DFT results

Q: What does DFT-r2SCAN give for a Zn atom (neighbours O at 1.89, 1.91, 1.91 and 2.47 Å; nearest metal Ga at 2.92 Å; 4.52 Å from the defect) at an O vacancy holding one H (charge 0; as H on metal; the missing O was bonded to 3 In and 1 Zn; nearest metals Zn at 1.8 Å, In at 2.2 Å, In at 2.4 Å, In at 2.6 Å and Zn at 3.0 Å) in non-crystalline InGaZnO₄ (remark: a learned potential made the glass; it may ionize in a larger cell; this form is never the stable one in HSE06)?
A: The integrated s spin density within the atom's PAW sphere is 0.003 electrons, the l = 1 projected spin population in the atom's PAW augmentation sphere is 0.009 electrons and the net spin of d character in the atom's projector augmented-wave sphere is 0.010 electrons.

Q: What does LAK on r²SCAN geometries give for an In atom (neighbours O at 2.13, 2.14, 2.17 and 2.38 Å; nearest metal Zn at 3.06 Å; 2.32 Å from the defect) with the most spin in its sphere at an O vacancy holding one H (charge 0; as H on metal; the missing O was bonded to 2 In and 2 Zn; nearest metals Zn at 1.9 Å, In at 2.3 Å, In at 2.3 Å, Zn at 2.5 Å and Zn at 3.1 Å) in amorphous In-Ga-Zn-O (In:Ga:Zn = 3:1:1) (remark: a learned potential made the glass; it may ionize in a larger cell; this form is never the stable one in HSE06)?
A: The integrated s spin density within the atom's PAW sphere is 0.160 electrons, the l = 1 projected spin population in the atom's PAW augmentation sphere is 0.085 electrons and the net spin of d character in the atom's projector augmented-wave sphere is -0.001 electrons.

Task: estimate the HSE06 on r²SCAN geometries result for an H atom (neighbours Ga at 1.64 Å (which has 4 O), In at 2.16 Å (5 O); nearest O at 2.61 and 2.66 Å) at an O vacancy holding one H (charge 0; as H on metal; the missing O was bonded to 3 In and 1 Ga; nearest metals Ga at 1.8 Å, In at 2.3 Å, In at 2.5 Å, In at 2.8 Å and In at 3.5 Å) in amorphous In-Ga-Zn-O (In:Ga:Zn = 10:1:1) (remark: a learned potential made the glass; it may ionize in a larger cell; this form is never the stable one in HSE06).
Answer: integrated s spin density within the atom's PAW sphere 0.005 electrons

Task: estimate the LAK on r²SCAN geometries result for a Ga atom (neighbours O at 1.82, 1.85 and 1.91 Å; H at 1.60 Å; nearest metal In at 2.94 Å; 1.6 Å from the defect) at an O vacancy holding one H (charge 0; as H on metal; the missing O was bonded to 1 In and 2 Ga; nearest metals Ga at 2.0 Å, Ga at 2.3 Å, In at 2.4 Å, In at 2.7 Å and In at 3.5 Å) in amorphous In-Ga oxide (In:Ga = 1:1) (remark: a learned potential made the glass; this form is never the stable one in HSE06).
Answer: integrated s spin density within the atom's PAW sphere 0.008 electrons, l = 1 projected spin population in the atom's PAW augmentation sphere 0.010 electrons and net spin of d character in the atom's projector augmented-wave sphere 0.002 electrons

Task: estimate the DFT-r2SCAN result for a Zn atom (neighbours O at 1.90, 1.98 and 2.01 Å; nearest metal Zn at 2.72 Å; 1.9 Å from the defect) with the most spin in its sphere at an O vacancy with one H 4.0 Å away (charge 0; as H on metal; the missing O was bonded to 4 Zn; the metals nearest to the vacant site are Zn at 1.7 Å, Zn at 1.9 Å, Zn at 2.0 Å, In at 2.5 Å and Zn at 3.2 Å) in amorphous In-Ga-Zn oxide (In:Ga:Zn = 5:1:6) (remark: a learned potential made the glass; it may ionize in a larger cell; this form is never the stable one in HSE06).
Answer: integrated s spin density within the atom's PAW sphere 0.054 electrons, l = 1 projected spin population in the atom's PAW augmentation sphere 0.051 electrons and net spin of d character in the atom's projector augmented-wave sphere 0.002 electrons